Computed values

With r2SCAN+rVV10, we obtain for TlMgRb2Sb2 (Ibam) a mean net atomic charge of Rb from Bader analysis of 0.74 e, a mean net atomic charge of Mg from Bader analysis of 1.50 e, a mean net atomic charge of Tl from Bader analysis of 0.03 e and a mean net atomic charge of Sb from Bader analysis of -1.50 e.